DFT results

With r2SCAN, we obtain for a Vac(O)-Li(Zn) pair in InGaZnO4 in P2/m, no. 10 (with its cations ordered, in its lowest form at each charge) (remark: not checked against measurements) a V_rel (q = +1, E_F = VBM) of -1.0 Å3, a ΔV_rel (q = +1, E_F = E_C) of 2.2 Å3, a ∂E^f/∂ε_biax, (001) plane, tensile ε > 0, q = +1, E_F = VBM of -6 meV/% and a strain derivative of the defect formation energy under uniaxial tension along [100], charge state +1, Fermi level at the VBM of -14 meV/%. With ωB97X-D3(BJ), we obtain for gaseous IrH2(OH)(CO)3 an electric dipole magnitude of 2.28 D. With r2SCAN+rVV10 on rescaled r2SCAN geometries, we obtain for interstitial S in IrAl in Pm-3m (under 1 bar each of H2S and H2, if no compound forms) (remark: not checked against measurements; the real crystal is probably full of vacancies, unlike this ideal one; the small cell strains the interstitial, raising its energy) a log₁₀ c_eq (dissolved S atoms per host atom, T = 100 °C) of -96.2, a log₁₀ c_eq (dissolved S atoms per host atom, T = 400 °C) of -54.3 and a log₁₀ c_eq (dissolved S atoms per host atom, T = 800 °C) of -34.7. Calculations on Ti2Ag in I4/mmm, no. 139 (r2SCAN structure) with r2SCAN+SOC + Boltzmann transport with a constant mean free path (remark: the same calculation in r2SCAN missed its lab check) yield a 295 K Hall concentration (unsigned, from the mean Hall coefficient) of 4.93 ×10²² cm⁻³ and a Hall mobility at 295 K divided by the mean free path in nm of 0.867 cm² V⁻¹ s⁻¹. With r2SCAN molecular dynamics, we obtain for one impact of a neutral 14.3 eV Xe atom on clean Pt(111) (incident at 45° from the normal, on a line that passes 1.59 Å from Pt at the top and 1.69 Å from Pt at the top, slab at 0 K) (remark: one trajectory, not a mean) a kinetic energy of all atoms neither sputtered nor reflected at the end of the run (328 fs) of 2.64 eV, an increase in potential energy at the end of the 328 fs run of 1.98 eV and an energy dissipated by the damping representing the surrounding solid by the end of the 328 fs run of 1.42 eV. Calculations on Ba-substituted m-phase HfO2 (P21/c) with a Ba cation fraction of 3.12% and a compensating O-vacancy fraction of 1.56% (clamped to the polar phase's (111) plane at +3% biaxial strain, in its own lowest orientation, one quasi-random Hf31BaO63 cell) with HSE06 on r2SCAN+rVV10 geometries (remark: not checked against measurements) yield a highest occupied level relative to that of the polar Pca2_1 film, aligned at the anions of -0.01 eV and a conduction band minimum relative to that of the polar Pca21 film (aligned at the anions) of -0.04 eV. Calculations on OH adsorbed on hydroxylated β-Ga2O3(010), with 5.8 terminal OH and 5.8 bridging OH per nm² (coverage 0.73 per nm², intact) with r2SCAN+rVV10 yield a shortest adsorbate–surface O–Ga distance of 1.98 angstrom, a shortest H-bond length, O-H···O, measured from the adsorbate's H to the acceptor O of 2.02 angstrom and a largest change in oxygen-hydrogen bond length on adsorption of 0.008 angstrom. Calculations on the reaction MoHO2Br* → MoO2Br* + H* on Mo(110) with harmonic transition-state theory on rev-vdW-DF2 (remark: this method missed its lab check on barriers) yield a lg(k_fwd/s⁻¹) at 200 °C of 9.0, a lg(k_fwd/s⁻¹) at 300 °C of 9.8, a lg(k_fwd/s⁻¹) at 400 °C of 10.3 and a log10 k_b (s⁻¹ per site, unit coverages) at 300 °C of 8.2. With RPBE on r2SCAN geometries, we obtain for O interstitial at the (111) CTB in Cu in Fm-3m, no. 225 (remark: not checked against measurements) a defect–fault interaction energy at the energetically preferred fault site, negative if attractive of -0.121 eV. Calculations on the reaction H* + H* → H2(g) (recombinative desorption; both atoms leave one Si atom) with both atoms from the first of two neighbouring top atoms that aren't dimerised (SiH-H and SiH-H) on H-passivated Si(001)-(2×1) with +3.0% biaxial in-plane strain (2.51 nm² cell) with ωB97M-V//r2SCAN+rVV10 with a CCSD(T) cluster correction (remark: r2SCAN+rVV10 missed its lab check on barriers; includes a rearrangement after desorption; the saddle may be that of another motion) yield an overall reaction barrier, maximum energy rise from any state to a subsequent state, including product desorption of 2.14 eV. Calculations on a Ga(Al) center in α-Al2O3 in R-3c, no. 167 (charge -2, Ga relaxed off the site, no free-carrier scattering, 1e20 defects/cm³, averaged over directions) with HSE06 (partly with r2SCAN force constants) + T-matrix and Boltzmann transport (remark: the same calculation in r2SCAN missed its lab check on dopants that give free carriers; the defect's scattering is probably a little low; may not be converged in the phonon mesh) yield a phonon heat conductivity at a temperature of 200 K of 40.4 W/(m·K), a phonon heat conductivity at a temperature of 400 K of 19.4 W/(m·K) and a phonon heat conductivity at a temperature of 600 K of 13.6 W/(m·K). Calculations on one Sn atom on free-standing monolayer 1T-HfS2 with one S vacancy in the upper face (at the transition state for passing through) with r2SCAN+rVV10 yield a height relative to the layer mid-plane (negative below) of -1.29 angstrom, a Bader charge of Sn of -0.11 e, a local magnetic moment on the Sn atom from Hirshfeld partitioning of 0.00 μ_B, a net spin moment of 0 μ_B, a r_min(Sn–S) of 2.53 angstrom and a r_min(Sn–Hf) of 2.72 angstrom. With r2SCAN-D4//ωB97X-D3(BJ), we obtain for gaseous ZnEt(NH2) (name: amido(ethyl)zinc) (remark: not checked against measurements) a vertical ionization energy of 8.55 eV and an adiabatic ionization energy (AIE) of 8.46 eV. With RPBE, we obtain for a Ge dangling bond (backed by two Ge and one O) near the interface of GeO2 on Ge(001) (0.9 Å into the Ge from interface 1, total charge 0, reaction: Ge-H + H2O → Ge-OH + H2) (remark: one path at one site in one model; an end point may not be fully relaxed; the path dips below its start; not checked against measurements) an initial state (IS) energy with the noninteracting neutral passivated defect and H2O gas molecule as the reference of 1.05 eV. With HSE06 ΔSCF on r2SCAN+rVV10 geometries, we obtain for a C atom (bonded to H, N and C; one of 2 alike) of intact adsorbed pyridine on bare m-HfO2(-111) surface (coverage 0.76 per nm²) (remark: its lab check passed, but had no case like this) a BE(C 1s) relative to E_vac of the surface prior to adsorption (single-line experimental calibration) of 291.55 eV. With r2SCAN-D4//ωB97X-D3(BJ), we obtain for gaseous Te(tBu)F (name: (tert-butyl)fluorotellurium) (remark: not checked against measurements) a vertical ionization energy of 8.00 eV, an adiabatic ionization energy (AIE) of 7.92 eV, a VEA of 0.35 eV, an electron affinity E(optimized neutral) − E(optimized anion) of 1.14 eV and a first VDE of the corresponding monoanion of 1.98 eV.